DFT results

* TiN (titanium nitride) in Fm-3m, (100) cleavage with B occupying interstitial sites on the fracture plane, 2.79 B per nm² or 1 per 4 primitive cells of the plane, neutral cell, cut between atomic planes 2.12 Å apart, with Ti and N outermost on both sides, with B on the relaxed surface after cleaving: DFT-r2SCAN QTAIM atomic charge q(B) 0.34 e, shortest boron-nitrogen distance 1.387 Å, signed perpendicular distance Δz of B above the outermost atom of the host 1.16 Å